Task: estimate the r²SCAN result for ZnNi<sub>3</sub>YB (space group P6/mmm, #191).
Answer: imaginary dielectric function ε<sub>2</sub> (interband only) at 0.5 eV 51, imaginary dielectric function ε<sub>2</sub> (interband only) at 0.75 eV 60, imaginary dielectric function ε<sub>2</sub> (interband only) at 1 eV 33, imaginary dielectric function ε<sub>2</sub> (interband only) at 1.25 eV 31, imaginary dielectric function ε<sub>2</sub> (interband only) at 1.5 eV 22 and imaginary dielectric function ε<sub>2</sub> (interband only) at 2 eV 14